When a sheet of BiSbSe3 (R3m) (3 layers) is calculated with PBE+D3(BJ) (remark: doubtful), the ionization energy is 5.34 eV.